First-principles data

In adatom on Cu(110) by r2SCAN+rVV10 → distance to the nearest Cu atom (at its lowest site) 2.69 Å, height above the clean surface's outermost atom (at its lowest site) 1.53 Å, Bader charge (at its lowest site) 0.28 e, magnitude of its Hirshfeld spin moment (at its lowest site) 0.00 μB
monoclinic HfO2 [P21/c], Al on Hf's site next to In on Hf's site, charge -2, atom: Al with 6 O at 1.85 to 2.12 Å, part of the defect by r2SCAN → Bader charge of Al (ground state) 2.52 e
alpha-GaN, calcium substitutional on gallium next to a boron substitutional on gallium, charge 0, Cs symmetry, local vibrational mode: the 8th highest of 9, in a phonon gap by r2SCAN → share of the mode's kinetic energy (on the defect's B) 0.20, share of the mode's kinetic energy (on an N 1.44 Å from the defect's B) 0.19, share of the mode's kinetic energy (on an N 1.54 Å from the defect's B, the higher in share of 2 such) 0.19, share of the mode's kinetic energy (on an N 1.54 Å from the defect's B, the lower in share of 2 such) 0.19, share of the mode's kinetic energy (on a nearby Ca) 0.05
α-cristobalite SiO2(101) with 4.9 single silanols per nm², band of the O-H stretch of hydrogen-bonded OH bonded to Si (the 3rd highest in wavenumber of 3 such; one mode per cell) at the reacting site after the step O-H* + Si(nPr)(OMe)3 → O-Si(OMe)3* + C3H8, 1.6 nm² cell by r2SCAN+rVV10 (remark: such values missed their lab check in r2SCAN+rVV10; the product may have lower forms; rough for a hydrogen-bonded group) → anharmonic wavenumber (Morse estimate) 3071 cm-1
amorphous InGaZnO_x (In/Ga/Zn molar ratio 1/1/2), O atom (bonded to 1 In and 2 Zn; 3.21 Å from the defect) at interstitial H (charge +1; as a hydroxyl; nearest metals Ga at 2.5 Å, Zn at 2.6 Å, Ga at 2.7 Å, In at 2.7 Å and In at 2.8 Å) by r2SCAN (remark: not checked against measurements; a learned potential made the glass; includes a lasting rearrangement of the glass; without the cell's charged background, about 0.2 eV higher per unit of positive charge; with the core hole its sign may differ) → initial-state O 1s binding-energy shift (relative to its element's mean in the defect-free film) -0.23 eV, initial-state O 1s binding-energy shift (relative to the same atom without the defect) 0.33 eV
H2O + Sc(OH)2(OScCl2(H2O))(H2O) = ScCl2(OH)(H2O) + Sc(OH)3(H2O) (aqueous, left to right), undissociated solutes at 1 mol L⁻¹ in pure water, no explicit solvent molecules by PBE0-D3(BJ)/SMD//B3LYP-D4 (remark: checked against only a few measurements) → Gibbs energy of reaction at 25 °C 41.3 kJ/mol
NiCl2(10-14) with an extra NiCl2 formula unit, reaction Ni* + 2 Cl* + H2(g) → NiHCl(g) + HCl(g) at the added Ni atom (originally bonded to 4 Cl), periodic surface cell, 1.44 nm² in area by HSE06-D3(BJ)//r2SCAN+rVV10 (remark: r2SCAN+rVV10 missed its lab check on which materials etch; its electronic state is in doubt) → overall reaction energy per atom removed 2.91 eV
single manganese adatom on bare WC(0001) ending in W by r2SCAN+rVV10 (remark: this method missed its lab check on barriers; functionals disagree on its spin) → hopping diffusion barrier in the easiest direction 0.109 eV
ScAl [Pm-3m], niobium diffusing by the vacancy mechanism, occupying the Al lattice site, associated with a missing Al atom by RPBE on r2SCAN geometries (remark: the same calculation in r2SCAN missed its lab check; the whole cell distorts, so it may depend on the cell's size; an upper bound) → activation energy of diffusion at a fixed vacancy concentration 2.71 eV
Na in place of Zn at the 180° domain wall on (21-30) in wurtzite ZnO, an IDB* with a kink every 2½ cells, whose step moves those kinks, charge -1, one defect per 89 Å² of wall by LDA on r2SCAN+rVV10 geometries (remark: not checked against measurements; uncorrected for its images' field, which can attract the wall) → barrier for the wall to step through the defect (easier direction) 0.423 eV, barrier for the wall to step through the defect (harder direction) 0.426 eV, highest overall climb for the wall to pass the defect (easier direction) 0.646 eV, highest overall climb for the wall to pass the defect (harder direction) 0.692 eV
the aqueous cleavage of the Zr-O bond of Zr(OSiH3)2(OH)-OSiH3 (a cluster model of a silicate of Zr) by H3PO4, 3 further explicit waters, etchant at 1 mol/L, a path on which the metal first binds the new group by r2SCAN-D4/SMD//B3LYP-D4 (remark: this method missed its lab check; the change with temperature is unreliable; the metal has fewer neighbors than in many solids, so may react far more easily than its film; the metal may hold too few waters; ωB97M-V's barriers on metals are below measured ones; forms with a further bridge, which can be much lower, were left out) → log10 of the Eyring rate per bond in s⁻¹ (80 °C, 1 mol/L of etchant) 4.7, log10 of the Eyring rate per bond in s⁻¹ (160 °C, 1 mol/L of etchant) 6.3
a-In-Ga-O (cation ratio In:Ga = 1:1), O atom (bonded to 1 In and 2 Ga; 3.71 Å from the defect) at interstitial H (charge +1; as a hydroxyl; nearest metals Ga at 2.5 Å, In at 2.6 Å, In at 2.9 Å, Ga at 3.1 Å and Ga at 3.2 Å) by LAK on r2SCAN geometries (remark: such values missed their lab check; a learned potential made the glass) → quadrupole coupling C_Q of ¹⁷O 5.01 MHz
rutile TiO2 [P42/mnm], technetium substitutional on titanium, charge +2, spin 1/2, about C2 symmetry, nucleus: O with 3 Ti at 1.87 to 2.00 Å, 4.6 Å from the atom with the most spin, mean of 4 alike by r2SCAN on HSE06 geometries → quadrupole coupling eQVzz/h of ¹⁷O 1.38 MHz, net spin on the atom (in its Voronoi cell) 0.002 electrons
inward diffusion of F at the stepped Ir(211) surface, the most weakly bound atom of an adsorbed layer of 5.5 F atoms/nm² (4 per cell), with the others left on the surface, from its most stable site on the surface to that up to 2.15 Å deep by r2SCAN+rVV10 on rescaled rev-vdW-DF2 geometries (remark: not checked against measurements; the saddle leads to a state with a displaced host atom) → overall barrier (without zero-point energy) 4.94 eV
ZrCl4 + CH3CH2OH → Zr(CH3CH2O)Cl3 + HCl (gas-phase protonolysis) by PW6B95-D3(BJ)//ωB97X-D3(BJ) (remark: the same calculation in ωB97M-V missed its lab check on transition metals' reaction enthalpies) → reaction enthalpy at 298 K -8.0 kJ/mol
4H-SiC, gallium substitutional on silicon next to a boron substitutional on silicon, 4H polytype, charge -1, C1 symmetry, local vibrational mode: the 2nd highest of 3, in a phonon gap by r2SCAN → share of the mode's kinetic energy (on a C 1.75 Å from the defect's B) 0.41, share of the mode's kinetic energy (on a C 1.76 Å from the defect's B) 0.23, share of the mode's kinetic energy (on the defect's B) 0.14